First-principles data

hexagonal ZrSe (P63/mmc, hexagonal) by LDA (remark: without LO-TO splitting) => highest zone-center phonon frequency 234 cm-1
wurtzite aluminium nitride (P63mc, hexagonal) by MACE-MPA-0 (machine-learned potential) => elastic constant C44 101.3 GPa; vs measured: C44 118 GPa
AlBNP (Cm), +0.5% uniaxial strain along [001] by r2SCAN => lattice constant a 12.20 Å, lattice constant b 3.149 Å, lattice constant c 5.100 Å, density 2.852 g/cm³, mean distance to the nearest neighbour 1.796 Å, shortest distance from B to its first shell of neighbours 1.579 Å
tetragonal ordered Sn0.125Si0.875 (I-42m, tetragonal) by PBEsol => mean electron effective mass 0.26 m_e
orthorhombic Y3In5N8 (Cmm2, orthorhombic), -1.2% biaxial strain in the (001) plane by rVV10 => mean electron effective mass 0.18 m_e
MoSSe, sheet by HSE06@PBE => calculated smallest direct gap 1.963 eV
tetragonal Ag6InSi (P4/mmm, tetragonal), +0.5% biaxial strain in the (001) plane by PET-OMat-S (machine-learned potential) => energy relative to the unstrained cell 0.184 meV/atom, mean in-plane stress, positive in tension 0.269 GPa
trigonal NiAgCu2 (P-3m1, trigonal) by LDA (remark: doubtful) => largest spin moment on one atom 0.113 μB